RbNaSiO$_{3}$ in Aea2, no. 41
functional: HSE
calculated energy band gap: 5.19 eV

ZnBe$_{2}$N$_{2}$ in I4/mmm, no. 139
functional: r²SCAN
calculated energy band gap: 2.22 eV

Y$_{2}$CO in R$\bar{3}$m, no. 166, start: HSE06
functional: GW (G0W0@HSE06)
calculated energy band gap: 0.53 eV

CdWN$_{2}$ in P6$_{3}$/mmc, no. 194
functional: HSE
calculated energy band gap: 0.00 eV

HfAu$_{2}$ in I4/mmm, no. 139
functional: r²SCAN
calculated energy band gap: 0.00 eV

Sr2CoSeO6 in Fm-3m
functional: HSE
calculated energy band gap: 2.13 eV

NaLiO in P63/mmc
functional: HSE
calculated energy band gap: 4.69 eV

LiAgNb$_{2}$O$_{6}$ in R3, no. 146
functional: G0W0 with spin-orbit coupling
calculated energy band gap: 3.82 eV

CaAsO$_{2}$Cl in P2$_{1}$/m, no. 11
functional: HSE
calculated energy band gap: 4.78 eV

SnI$_{2}$Cl$_{6}$ in Cm, no. 8
functional: HSE
calculated energy band gap: 2.84 eV

BaNi$_{2}$P$_{2}$ in I4/mmm, no. 139
functional: r²SCAN+rVV10
calculated energy band gap: 0.00 eV
expt.: band gap = 0 eV (122 type, a metal, no gap)

CsDySiS4 in P212121
functional: r²SCAN
remark: 4f levels left out
calculated energy band gap: 3.31 eV